[a collision-limit estimate on PBE0-D3(BJ)] gas-phase reaction GaF3(py) → GaF3 + pyridine, py: pyridine (remark: not checked against measurements): log10 of an upper bound on the high-pressure rate constant in s⁻¹ (200 °C) = -0.2
[a collision-limit estimate on CCSD(T)//PBE0-D3(BJ)] gas-phase reaction MnCp(CO)2(CNMe) → MnCp(CO)(CNMe) + CO, CNMe: methyl isocyanide (remark: not checked against measurements): log10 of an upper bound on the high-pressure rate constant in s⁻¹ (300 °C) = -0.1, log10 of an upper bound on the high-pressure rate constant in s⁻¹ (400 °C) = 2.8
[a collision-limit estimate on ωB97M(2)//PBE0-D3(BJ)] the gas-phase reaction Cu(acac)(PH3) → Cu(acac) + PH3, acac: acetylacetonato (remark: not checked against measurements): log10 of an upper bound on the high-pressure rate constant in s⁻¹ (200 °C) = 0.8, log10 of an upper bound on the high-pressure rate constant in s⁻¹ (300 °C) = 3.7, log10 of an upper bound on the high-pressure rate constant in s⁻¹ (400 °C) = 5.7
[a collision-limit estimate on ωB97M-V//PBE0-D3(BJ)] gas-phase reaction HfCpCl3 → HfCl3 + Cp (remark: not checked against measurements): log10 of an upper bound on the high-pressure rate constant in s⁻¹ (200 °C) = -28.5, log10 of an upper bound on the high-pressure rate constant in s⁻¹ (300 °C) = -20.1, log10 of an upper bound on the high-pressure rate constant in s⁻¹ (400 °C) = -14.3
[a collision-limit estimate on r2SCAN-D4//PBE0-D3(BJ)] gas-phase reaction [Zn(Me-amd)2]2 → 2 Zn(Me-amd)2, Me-amd: N,N'-dimethylacetamidinato (remark: not checked against measurements): log10 of an upper bound on the high-pressure rate constant in s⁻¹ (200 °C) = 5.3, log10 of an upper bound on the high-pressure rate constant in s⁻¹ (300 °C) = 7.9, log10 of an upper bound on the high-pressure rate constant in s⁻¹ (400 °C) = 9.8
[a collision-limit estimate on ωB97M-V//PBE0-D3(BJ)] gas-phase reaction InMeF2 → InF2 + Me (remark: not checked against measurements): log10 of an upper bound on the high-pressure rate constant in s⁻¹ (200 °C) = -12.2, log10 of an upper bound on the high-pressure rate constant in s⁻¹ (300 °C) = -6.9, log10 of an upper bound on the high-pressure rate constant in s⁻¹ (400 °C) = -3.3
[a collision-limit estimate on ωB97M-V//PBE0-D3(BJ)] gas-phase reaction Cr(CO)5(PF3) → Cr(CO)5 + PF3 (remark: not checked against measurements): log10 of an upper bound on the high-pressure rate constant in s⁻¹ (200 °C) = 1.2, log10 of an upper bound on the high-pressure rate constant in s⁻¹ (300 °C) = 4.4, log10 of an upper bound on the high-pressure rate constant in s⁻¹ (400 °C) = 6.5
[a collision-limit estimate on ωB97M(2)//PBE0-D3(BJ)] gas-phase reaction In(SiCl3)Cl2 → InCl2 + SiCl3 (remark: not checked against measurements): log10 of an upper bound on the high-pressure rate constant in s⁻¹ (400 °C) = -0.3
[a collision-limit estimate on CCSD(T)//PBE0-D3(BJ)] gas-phase reaction VCl3(OEt) → VCl3 + OEt (remark: not checked against measurements; the program warned about an electronic state): log10 of an upper bound on the high-pressure rate constant in s⁻¹ (200 °C) = -17.8, log10 of an upper bound on the high-pressure rate constant in s⁻¹ (300 °C) = -11.3, log10 of an upper bound on the high-pressure rate constant in s⁻¹ (400 °C) = -6.7
[a collision-limit estimate on PBE0-D3(BJ)] gas-phase reaction Mo(PF3)3 → Mo(PF3)2 + PF3 (remark: not checked against measurements; a ground state's spin is unsure): log10 of an upper bound on the high-pressure rate constant in s⁻¹ (400 °C) = 0.1
[a collision-limit estimate on CCSD(T)//PBE0-D3(BJ)] gas-phase reaction ZrF(OMe)3 → ZrF(OMe)2 + OMe (remark: not checked against measurements): log10 of an upper bound on the high-pressure rate constant in s⁻¹ (200 °C) = -33.6, log10 of an upper bound on the high-pressure rate constant in s⁻¹ (300 °C) = -24.2, log10 of an upper bound on the high-pressure rate constant in s⁻¹ (400 °C) = -17.7
[a collision-limit estimate on ωB97M-V//PBE0-D3(BJ)] gas-phase reaction [Zr(vinyl)4]2 → 2 Zr(vinyl)4 (remark: not checked against measurements): log10 of an upper bound on the high-pressure rate constant in s⁻¹ (200 °C) = 12.5